Formula  Symmetry  Case  Theory  Result  experiment
Cd2CuAuSi2  F222, orthorhombic  -  DFT (PBEsol)  density of states N(E) averaged over approximately EF ± 0.2 eV 0.352 states/eV per atom  -
Al2PtCo  P4/mmm, tetragonal  -  RPBE  density of states N(E) averaged over approximately EF ± 0.2 eV 0.311 states/eV per atom; average Fermi velocity 6.491 10⁵ m/s; spin polarization around the Fermi energy 23.82 %; highest spin moment of any atom 0.775 μB  -
Ru6Ge2Si  P-6, hexagonal  (0001) plane strained biaxially by +1%  DFT-LDA  density of states N(E) averaged over approximately EF ± 0.2 eV 0.830 states/eV per atom; ΔE vs. the undeformed cell 3.490 meV per atom; average of the two in-plane principal stresses (tension taken as positive) 3.877 GPa  -
Heusler GaMnCo2  Fm-3m, cubic  -  WC  density of states N(E) averaged over approximately EF ± 0.2 eV 0.533 states/eV per atom; average Fermi velocity 1.952 10⁵ m/s; spin polarization around the Fermi energy 78.23 %; highest spin moment of any atom 2.590 μB  ordered moment 3 μB (L21, for Mn)
cobalt monoaluminide  Cm, monoclinic  (010) plane strained biaxially by +1%  DFT (PBEsol)  density of states N(E) averaged over approximately EF ± 0.2 eV 0.864 states/eV per atom; spin polarization around the Fermi energy -26.25 %; highest spin moment of any atom 0.589 μB; ΔE vs. the undeformed cell 2.278 meV per atom; average of the two in-plane principal stresses (tension taken as positive) 3.015 GPa  -
CrB-type strontium monosilicide  -  -  DFT (PBEsol)  density of states N(E) averaged over approximately EF ± 0.2 eV 0.363 states/eV per atom  -
Nb4CN3  Pmm2, orthorhombic  at 12 GPa  DFT (PBEsol)  density of states N(E) averaged over approximately EF ± 0.2 eV 0.369 states/eV per atom  -
elemental selenium  Pm-3m, cubic  -  r2SCAN meta-GGA  density of states N(E) averaged over approximately EF ± 0.2 eV 0.473 states/eV per atom; average Fermi velocity 16.41 10⁵ m/s  -